K2Li2Ge (P-3m1) was studied in r²SCAN, where its calculated band gap equals 0.00 eV. Mn4GeS2 (I4/mmm) was studied in r²SCAN, where its density equals 4.36 g/cm³, its energy above competing phases equals 81 meV/atom and its cohesive energy equals 3.88 eV/atom. Ca7Zr3Sb2O18 (P1) was studied in r²SCANh, where its net moment equals 0.00 μB/atom. Within r²SCAN, La2ZrS5 (Pbam) is found to have a density of 4.79 g/cm³, an energy above competing phases of 38 meV/atom and a cohesive energy of 5.80 eV/atom. In experiments on La2ZrS5 (Pnma), the density is 5.05 g/cm³. Within GGA-PBE, LiLaRuH6 (F-43m) is found to have a calculated least direct gap of 2.48 eV. Tl2Pb2Se3 (R-3m) (no spin) was studied in r²SCAN+rVV10, where its volume equals 30.0 Å³/atom. Within r²SCAN+rVV10, CsMgAs (P6_3/mmc) is found to have an energy of formation of -0.69 eV/atom. VCoBe2 (I4/mmm) was studied in r²SCAN, where its volume equals 9.8 Å³/atom. Au2MnAl (Cmmm) was studied in r²SCAN, where its energy of formation equals -0.35 eV/atom. Tl4U3O11 (C2/m) (no spin) was studied in r²SCAN, where its calculated band gap equals 1.72 eV. Within HSE06, ZnO (F-43m) is found to have a calculated band gap of 2.43 eV. In experiments on ZnO (F-43m), the band gap is 3.27 eV (zinc blende). Fe5GeB2 (I4/mcm) was studied in r²SCAN, where its net moment equals 1.46 μB/atom. MgMn2O4 (Imma) was studied in r²SCAN+U, where its density equals 4.42 g/cm³ and its energy above competing phases equals 28 meV/atom. K2HfO3 (Cmcm) was studied in r²SCAN, where its density equals 4.76 g/cm³, its energy above competing phases equals 5 meV/atom and its cohesive energy equals 5.48 eV/atom. Within r²SCAN+rVV10, NpAsTe (I4/mmm) is found to have a largest atomic moment of 3.62 μB, a magnetisation of 0.00 T, a size of the spin polarisation at Fermi level of 0.0 % and a lead of parallel spins over the best other order of -5 meV per magnetic atom. Within r²SCAN, YZr2Si2 (I4/mmm) is found to have an energy of formation of -0.70 eV/atom. Within HSE06, NaB2CN (Pmc2_1) is found to have a calculated least direct gap of 1.93 eV. Within HSE06 with spin-orbit coupling, MgCd2WO6 (R3) is found to have a calculated band gap of 4.31 eV. CdIBr (R-3) was studied in GGA-PBE, where its net moment equals 0.00 μB/atom. Within HSE06, FeMo(SO4)3 (R-3) is found to have a largest atomic moment of 4.11 μB and a magnetisation of 0.10 T. Within r²SCAN, ThGeO4 (I4_1/a) is found to have a density of 7.99 g/cm³, an energy above competing phases of -8 meV/atom and a cohesive energy of 6.55 eV/atom. In the lab, it shows a density of 7.98 g/cm³ (scheelite (α), directly measured density). Within the RPA on formation and cohesion (on PBEsol's orbitals), beta-ZrSi (Cmcm) (remark: from hcp Zr) is found to have a formation energy by the RPA of -0.95 eV per atom. Experiment gives ZrSi (B27, Pnma) a formation enthalpy of -35.3 kcal/mol (298 K). Li5Cr3O8 (F222) was studied in r²SCAN, where its density equals 3.97 g/cm³, its energy above competing phases equals 23 meV/atom, its cohesive energy equals 4.86 eV/atom and its states at Fermi level equals 0.24 per eV per atom. GdPt4In (F-43m) was studied in r²SCAN, where its energy of formation equals -0.87 eV/atom.